Calculated properties

Mg-Zr-Pd-Zn compound MgZrPd4Zn2 (P4/mmm) by r2SCAN → unscreened plasma energy of free electrons 5.31 eV, least unscreened plasma energy over polarisations 3.93 eV, lowest plasmon 12.07 eV, plasmonic quality −ε1/ε2 at 633 nm 0.12, sunlight absorbed by an opaque piece 41 %, daylight through a 10 nm film 35 %
ordered AuIn0.5Al0.5 (P2_1/m) by r2SCAN → unscreened plasma energy of free electrons 7.06 eV, least unscreened plasma energy over polarisations 5.82 eV, lowest plasmon 12.22 eV, plasmonic quality −ε1/ε2 at 633 nm 0.85, sunlight absorbed by an opaque piece 22 %, daylight through a 10 nm film 19 %
CrMnFeSi (chromium manganese iron silicide) (F-43m) by r2SCAN → unscreened plasma energy of free electrons 2.35 eV, lowest plasmon 9.71 eV, sunlight absorbed by an opaque piece 44 %, daylight through a 10 nm film 11 %, mean interband ε2 from 800 to 2500 nm 24
La2Rh6Sb (lanthanum rhodium antimonide) (C2/m) by r2SCAN → unscreened plasma energy of free electrons 3.23 eV, least unscreened plasma energy over polarisations 2.02 eV, lowest plasmon 11.85 eV, plasmonic quality −ε1/ε2 at 633 nm 0.35, sunlight absorbed by an opaque piece 38 %, daylight through a 10 nm film 26 %
Ca-Pt-Zn compound CaPtZn (P-62m) by r2SCAN → unscreened plasma energy of free electrons 4.43 eV, least unscreened plasma energy over polarisations 4.34 eV, lowest plasmon 8.03 eV, plasmonic quality −ε1/ε2 at 633 nm 0.62, sunlight absorbed by an opaque piece 38 %, daylight through a 10 nm film 32 %
Ti3Fe2Cu (P4/mmm) by r2SCAN → unscreened plasma energy of free electrons 4.74 eV, least unscreened plasma energy over polarisations 4.41 eV, lowest plasmon 15.32 eV, sunlight absorbed by an opaque piece 44 %, daylight through a 10 nm film 25 %, width of hyperbolic range 0.00 eV
TiCuAl2 (P4/mmm) by r2SCAN → unscreened plasma energy of free electrons 4.71 eV, least unscreened plasma energy over polarisations 3.87 eV, lowest plasmon 16.95 eV, sunlight absorbed by an opaque piece 42 %, daylight through a 10 nm film 18 %, width of hyperbolic range 0.00 eV
La-Ag-Bi compound LaAgBi2 (P4/nmm) by r²SCAN+rVV10 → unscreened plasma energy of free electrons 4.49 eV, least unscreened plasma energy over polarisations 1.69 eV, lowest plasmon 12.10 eV, sunlight absorbed by an opaque piece 45 %, daylight through a 10 nm film 21 %, width of hyperbolic range 0.57 eV
Cu2Ag7 (I4/mmm) by r2SCAN → unscreened plasma energy of free electrons 8.82 eV, least unscreened plasma energy over polarisations 8.67 eV, plasmonic quality −ε1/ε2 at 633 nm 7.9, sunlight absorbed by an opaque piece 12 %, daylight through a 10 nm film 56 %, width of hyperbolic range 0.00 eV
Y4MgZn2Ga (R-3m) by r2SCAN → unscreened plasma energy of free electrons 3.25 eV, least unscreened plasma energy over polarisations 3.17 eV, lowest plasmon 12.84 eV, sunlight absorbed by an opaque piece 48 %, daylight through a 10 nm film 21 %, width of hyperbolic range 0.00 eV
Pd2CuAu2 (C2/m) by r2SCAN → unscreened plasma energy of free electrons 5.25 eV, least unscreened plasma energy over polarisations 4.95 eV, plasmonic quality −ε1/ε2 at 633 nm 0.49, sunlight absorbed by an opaque piece 34 %, daylight through a 10 nm film 29 %, width of hyperbolic range 0.00 eV
Sc-Cu-Zn compound Sc3CuZn2 (Cmmm) by r2SCAN → unscreened plasma energy of free electrons 4.75 eV, least unscreened plasma energy over polarisations 4.68 eV, lowest plasmon 13.17 eV, sunlight absorbed by an opaque piece 48 %, daylight through a 10 nm film 34 %, width of hyperbolic range 0.00 eV
ScPd7 (Fm-3m) by r2SCAN → unscreened plasma energy of free electrons 5.00 eV, lowest plasmon 8.35 eV, plasmonic quality −ε1/ε2 at 633 nm 0.39, sunlight absorbed by an opaque piece 33 %, daylight through a 10 nm film 26 %, mean interband ε2 from 800 to 2500 nm 51
SrAuSn2 (P21/m) by r2SCAN → unscreened plasma energy of free electrons 4.09 eV, least unscreened plasma energy over polarisations 2.30 eV, lowest plasmon 11.86 eV, sunlight absorbed by an opaque piece 45 %, daylight through a 10 nm film 28 %, width of hyperbolic range 0.00 eV
ScPdCuSi2 (I-4m2) by r2SCAN → unscreened plasma energy of free electrons 5.32 eV, least unscreened plasma energy over polarisations 4.78 eV, lowest plasmon 16.68 eV, sunlight absorbed by an opaque piece 43 %, daylight through a 10 nm film 31 %, width of hyperbolic range 0.00 eV
Zr-Ga-Al compound ZrGaAl (P-6m2) by r2SCAN → unscreened plasma energy of free electrons 3.23 eV, least unscreened plasma energy over polarisations 2.96 eV, lowest plasmon 16.09 eV, sunlight absorbed by an opaque piece 48 %, daylight through a 10 nm film 23 %, width of hyperbolic range 0.00 eV
RuIrZn (I4mm) by r2SCAN → unscreened plasma energy of free electrons 5.03 eV, least unscreened plasma energy over polarisations 4.17 eV, lowest plasmon 14.56 eV, sunlight absorbed by an opaque piece 36 %, daylight through a 10 nm film 14 %, width of hyperbolic range 0.00 eV
Sc-Cu-Al compound ScCu3Al2 (P6_3/mmc) by r2SCAN → unscreened plasma energy of free electrons 4.73 eV, least unscreened plasma energy over polarisations 2.65 eV, lowest plasmon 14.90 eV, plasmonic quality −ε1/ε2 at 633 nm 0.20, sunlight absorbed by an opaque piece 37 %, daylight through a 10 nm film 23 %
Hf2Ru5InB2 (hafnium ruthenium indium boride) (P4/mbm) by r2SCAN → unscreened plasma energy of free electrons 3.43 eV, least unscreened plasma energy over polarisations 2.67 eV, lowest plasmon 14.35 eV, sunlight absorbed by an opaque piece 49 %, daylight through a 10 nm film 24 %, width of hyperbolic range 0.00 eV
Ba-Ni-In-Sn compound Ba2Ni4InSn (P-3m1) by r2SCAN → unscreened plasma energy of free electrons 3.90 eV, least unscreened plasma energy over polarisations 1.03 eV, lowest plasmon 10.09 eV, sunlight absorbed by an opaque piece 46 %, daylight through a 10 nm film 36 %, width of hyperbolic range 0.06 eV
Y-Co-Sn compound YCo6Sn6 (P6/mmm) by r2SCAN → unscreened plasma energy of free electrons 2.38 eV, least unscreened plasma energy over polarisations 2.29 eV, lowest plasmon 15.56 eV, sunlight absorbed by an opaque piece 48 %, daylight through a 10 nm film 22 %, width of hyperbolic range 0.00 eV
CaLaTe2 (calcium lanthanum telluride) (P4/mmm) by r²SCAN+rVV10 → unscreened plasma energy of free electrons 3.89 eV, least unscreened plasma energy over polarisations 3.73 eV, lowest plasmon 13.73 eV, sunlight absorbed by an opaque piece 66 %, daylight through a 10 nm film 86 %, width of hyperbolic range 0.00 eV
Ta-W compound Ta2W (P-3m1) by r2SCAN → unscreened plasma energy of free electrons 6.83 eV, least unscreened plasma energy over polarisations 6.66 eV, lowest plasmon 23.43 eV, sunlight absorbed by an opaque piece 36 %, daylight through a 10 nm film 25 %, width of hyperbolic range 0.00 eV
ScTi3Ir4 (P4/mmm) by r2SCAN → unscreened plasma energy of free electrons 4.86 eV, least unscreened plasma energy over polarisations 3.87 eV, lowest plasmon 13.44 eV, sunlight absorbed by an opaque piece 43 %, daylight through a 10 nm film 15 %, width of hyperbolic range 0.00 eV
Hf-Ti-Zn compound HfTiZn (P4/mmm) by r2SCAN → unscreened plasma energy of free electrons 3.70 eV, least unscreened plasma energy over polarisations 2.69 eV, lowest plasmon 16.06 eV, sunlight absorbed by an opaque piece 45 %, daylight through a 10 nm film 17 %, width of hyperbolic range 0.00 eV
La-Pd-Au compound LaPdAu3 (P2_1/m) by r2SCAN → unscreened plasma energy of free electrons 3.38 eV, least unscreened plasma energy over polarisations 3.18 eV, lowest plasmon 10.31 eV, sunlight absorbed by an opaque piece 43 %, daylight through a 10 nm film 31 %, width of hyperbolic range 0.00 eV
HfP2 (hafnium diphosphide) (Pnma) by r2SCAN → unscreened plasma energy of free electrons 2.10 eV, least unscreened plasma energy over polarisations 1.49 eV, lowest plasmon 20.38 eV, sunlight absorbed by an opaque piece 51 %, daylight through a 10 nm film 24 %, width of hyperbolic range 0.00 eV
Mn2GaSe4 (manganese gallium selenide) (Fd-3m) by r2SCAN → unscreened plasma energy of free electrons 2.01 eV, lowest plasmon 17.66 eV, sunlight absorbed by an opaque piece 69 %, daylight through a 10 nm film 65 %, mean interband ε2 from 800 to 2500 nm 10
Sc4PdGa12 (Im-3m) by r2SCAN → unscreened plasma energy of free electrons 3.46 eV, lowest plasmon 14.64 eV, plasmonic quality −ε1/ε2 at 633 nm 0.16, sunlight absorbed by an opaque piece 35 %, daylight through a 10 nm film 18 %, mean interband ε2 from 800 to 2500 nm 59
Ca2Cu3ZnP4 (calcium copper zinc phosphide) (P-4m2) by r2SCAN → unscreened plasma energy of free electrons 4.59 eV, least unscreened plasma energy over polarisations 0.83 eV, lowest plasmon 16.53 eV, sunlight absorbed by an opaque piece 54 %, daylight through a 10 nm film 39 %, width of hyperbolic range 0.98 eV
La-Y-Co compound La3YCo (C2/m) by r2SCAN → unscreened plasma energy of free electrons 2.30 eV, least unscreened plasma energy over polarisations 2.00 eV, lowest plasmon 10.70 eV, plasmonic quality −ε1/ε2 at 633 nm 0.05, sunlight absorbed by an opaque piece 40 %, daylight through a 10 nm film 21 %
Ca-Pt-In compound CaPt3In2 (P6/mmm) by r2SCAN → unscreened plasma energy of free electrons 5.61 eV, least unscreened plasma energy over polarisations 3.36 eV, lowest plasmon 11.25 eV, plasmonic quality −ε1/ε2 at 633 nm 0.57, sunlight absorbed by an opaque piece 35 %, daylight through a 10 nm film 33 %